First-principles data

formula, case, method, remark, shortest bond length N-Si [Å], longest bond length N-Si [Å], bond length N-Ru (to the adsorbate) [Å]
(0001)-oriented β-Si3N4 with surface concentrations of 6.0 × 10¹⁴ NH2/cm² and 6.0 × 10¹⁴ NH/cm², "surface N atom (bonded to 3 Si, and to Ru of the adsorbate; 1.1 Å below the adsorbate-free surface's top heavy atom) beside the adsorbed product of the step N-H* + RuCp2 → N-Ru(C5H5)* + CpH, adsorbed at a surface density of 0.67 × 10¹⁴ per cm²", r2SCAN+rVV10, the product may have lower forms, 1.77, 1.78, 2.50